Computed values

| Crystal | Space group | Method | Result |
|---|---|---|---|
| Ag2InF6 | P42/mnm | r2SCAN | plasma frequency 1.03 eV; rms Fermi velocity 1.36 ×10⁵ m/s; resistivity times mean free path 66.1 ×10⁻¹⁶ Ω m²; lowest plasma frequency 0.31 eV; highest plasma frequency 1.24 eV; resistivity times mean free path along best axis 45.6 ×10⁻¹⁶ Ω m² |
| Tl3UF7 | Cm | r2SCAN+U | mean Bader basin volume (Tl) 30.5 Å³; mean Bader basin volume (U) 16.9 Å³; mean Bader basin volume (F) 16.0 Å³ |
| Sc6AlAs2Se3 | C2/m | r2SCAN | mean Bader basin volume (Sc) 11.7 Å³; mean Bader basin volume (Al) 30.4 Å³; mean Bader basin volume (As) 30.0 Å³; mean Bader basin volume (Se) 29.8 Å³ |
| Ni2RuGa3 | P4/mmm | r2SCAN | colour CIELAB (L*) 75; colour CIELAB (a*) -1; colour CIELAB (b*) 8; colour CIELAB (C*) 8 |
| Na4SrSb2 | R-3m | r2SCAN+rVV10 | mean electron mass 0.14 m_e |
| titanium(III) metaphosphate (TiP3O9) | Cc | r2SCAN+U | electrons per atom (filled shells, Ti 3d) 2.0; band centre from the valence band top (filled shells, Ti 3d) -3.39 eV; electrons per atom (filled shells, P 3p) 0.9; band centre from the valence band top (filled shells, P 3p) -7.72 eV; electrons per atom (filled shells, O 2p) 4.8; band centre from the valence band top (filled shells, O 2p) -5.49 eV |
| C30H22N2 | P-1 | r2SCAN+rVV10 shifted to the HSE06 gap | refractive index at 589 nm (at 20° from b) 1.72; refractive index at 589 nm (at 40° from c) 2.08; refractive index at 589 nm (at 42° from a) 2.52 |
| NaAgRuBr6 | P-31c | r2SCAN+rVV10 | electrons per atom (filled shells, Ag 4d) 9.9; band centre from the valence band top (filled shells, Ag 4d) -2.67 eV; electrons per atom (filled shells, Ru 4d) 6.5; band centre from the valence band top (filled shells, Ru 4d) -3.05 eV; electrons per atom (filled shells, Br 4p) 5.4; band centre from the valence band top (filled shells, Br 4p) -2.47 eV |